crystal	system	measured	theory	remark	result
fcc Co(100) on ScF3(100)	-	-	r2SCAN+rVV10 with HSE06 band edges	this method failed a lab check: a barrier's change between two metals on one substrate	φ_Bn 1.63 eV; φ_Bp 7.16 eV
Sb on BP(110)	-	-	r2SCAN meta-GGA	-	γ_int 1.56 J m⁻²
hexagonal BN(0001) on top of triclinic HfZrO4(101) [baddeleyite (-101)]	-	-	r2SCAN+rVV10	-	ideal work of separation (W_sep) 0.53 J m⁻²; shortest distance across the interface 1.52 Å; interface dipole potential 0.64 eV
Pt2Si on 6H-SiC(000-1)	-	Pt2Si on SiC (α): Schottky barrier for electrons = 1.26 eV (n-type, polycrystalline silicide contact)	r2SCAN with HSE06 band edges	this method failed its lab check	φ_Bn 1.11 eV; φ_Bp 1.80 eV
Mn2Au(001) on AgTcO4(001)	-	-	r2SCAN+rVV10 with HSE06 band edges	this method failed a lab check: a barrier's change between two metals on one substrate	φ_Bn 0.16 eV; φ_Bp 2.35 eV
4H-SiC(000-1)–Lu5Si3 interface	-	-	r2SCAN with HSE06 band edges	this method failed its lab check	φ_Bn 0.85 eV; φ_Bp 2.29 eV
Re(0001) on CaF2(110) (fluorite structure)	-	-	r2SCAN+rVV10 with HSE06 band edges	-	φ_Bn 3.99 eV
Al-terminated V2AlC(0001) covered by Pd(111)	-	-	r2SCAN+rVV10	this method failed its lab check	separation work 4.96 J m⁻²; work of adhesion (limited to the metal's work of cohesion) 3.78 J m⁻²; contact angle θ 0 degrees
Sc3InN(100) on top of Ti3InN(100)	-	-	r2SCAN+rVV10	-	ideal work of separation (W_sep) 2.74 J m⁻²; shortest distance across the interface 1.98 Å; contact potential difference (CPD) -0.22 eV
AgTl on top of a-SiO2	-	-	r2SCAN meta-GGA	a learned potential made the glass	metal gate effective work function 3.751 eV; vacuum work function of the electrode cleaved from the insulator 3.640 eV; unrelaxed W_ad 0.150 J m⁻²
O-terminated diamond(111)–YSe interface	-	-	r2SCAN meta-GGA	-	γ_int -5.76 J m⁻²
Si(111)–Nb2AlC interface	-	-	r2SCAN meta-GGA	-	γ_int 0.53 J m⁻²
substitutional Hf at the SiO2/Si(001) interface, Si site, graded interface model	1.69×10¹⁴ per cm²	-	HSE06 hybrid DFT	a nearly equal site gives another shift; an idealized interface; this method failed its lab check	dopant segregation energy (interface minus Si bulk) -3.74 eV; dopant-induced potential step at the SiO2/Si interface (positive when SiO2 bands rise relative to Si) 0.41 eV
B-terminated TiB2(0001) covered by Pb(111)	-	-	r2SCAN+rVV10	-	separation work 2.15 J m⁻²; work of adhesion (limited to the metal's work of cohesion) 0.93 J m⁻²; contact angle θ 0 degrees; interfacial separation 2.43 Å
SrSnO3(001) covered by Cu(001)	-	-	r2SCAN+rVV10	this method failed a lab check: a work of adhesion's change between two substrates	separation work 1.58 J m⁻²; work of adhesion (limited to the metal's work of cohesion) 1.58 J m⁻²; contact angle θ 103 degrees
MoP2(111) on top of RbLaSe2(0001)	-	-	r2SCAN+rVV10	-	shortest distance across the interface 3.35 Å; interface dipole potential 2.46 eV
Fd-3m La2Hf2O7(110) on Fm-3m PbSe(110)	-	-	r2SCAN+rVV10	-	ideal work of separation (W_sep) 0.43 J m⁻²; shortest distance across the interface 2.33 Å; interface dipole potential -0.49 eV
tetragonal zirconia-structured HfO2(101) covered by Ni(001)	-	-	r2SCAN+rVV10	this method failed a lab check: a work of adhesion's change between two substrates	separation work 1.66 J m⁻²; work of adhesion (limited to the metal's work of cohesion) 1.66 J m⁻²; contact angle θ 115 degrees
Cmcm Nb2B3(010) on P-1 HfZrO4(001) [baddeleyite (001)]	-	-	r2SCAN+rVV10 with HSE06 band edges	this method failed a lab check: a barrier's change between two metals on one substrate	φ_Bn 1.52 eV; φ_Bp 3.84 eV
NbIr3(111) on top of WSe2(0001)	-	-	r2SCAN+rVV10	-	shortest distance across the interface 2.53 Å; interface dipole potential 1.04 eV
ZnAl2O4(111)/MoSe2(0001) heterostructure	-	-	r2SCAN+rVV10 with HSE06 band edges	-	valence band discontinuity ΔE_v (positive if higher in the film) -0.30 eV; conduction band discontinuity ΔE_c (positive if higher in the film) 4.34 eV
V2Ga5 on Si(001)	-	-	r2SCAN with HSE06 band edges	this method failed its lab check	φ_Bn 0.50 eV; φ_Bp 0.62 eV
rhombohedral MoS2(0001)/AlN(0001)A heterostructure	-	-	r2SCAN+rVV10 with HSE06 band edges	-	valence band discontinuity ΔE_v (positive if higher in the film) 0.74 eV; conduction band discontinuity ΔE_c (positive if higher in the film) -3.49 eV
InAlAs2(001)–YCu2 interface	-	-	r2SCAN with HSE06 band edges	this method failed its lab check	φ_Bn 0.18 eV; φ_Bp 1.18 eV